Crystal & Space group & Method & Energy of formation [eV per atom] \\
\hline
C$_3$H$_9$Br$_2$IS & C2/c, No. 15 & HSE06 hybrid DFT & -0.3 \\